Calculated properties

At the r²SCAN level, orthorhombic rubidium platinum silicide (RbPtSi) (Cmce, No. 64) shows a shear modulus of 19 GPa and a Young's modulus (Y) of 50 GPa.
At the r²SCAN level, orthorhombic intermetallic Li3Zn2Ga9 (Immm, No. 71) shows a shear modulus of 31 GPa and a Young's modulus (Y) of 78 GPa.
According to r²SCAN, Er3NiCu2Al3 (P-62m) has a shear modulus of 45 GPa and a Young's modulus (Y) of 116 GPa.
At the r2SCAN+rVV10 level, orthorhombic intermetallic MnFeCo6 (Amm2, No. 38) shows a shear modulus of 110 GPa and a Young's modulus (Y) of 278 GPa.
According to r²SCAN, monoclinic intermetallic CeCoAl (C2/m, No. 12) has a shear modulus of 47 GPa and a Young's modulus (Y) of 120 GPa.
According to LDA, delta-hafnium nitride has a shear modulus of 176 GPa and a Young's modulus (Y) of 443 GPa. Experiment gives it a shear modulus of 202 GPa (cubic) and a Young's modulus of 420 GPa (ceramic, 298 K, 5% porosity).
According to r²SCAN, PbHf2O5 (Cmmm) has a shear modulus of 74 GPa and a Young's modulus (Y) of 195 GPa.
According to r²SCAN, MgNiIn (P63/mmc) has a shear modulus of 33 GPa and a Young's modulus (Y) of 88 GPa.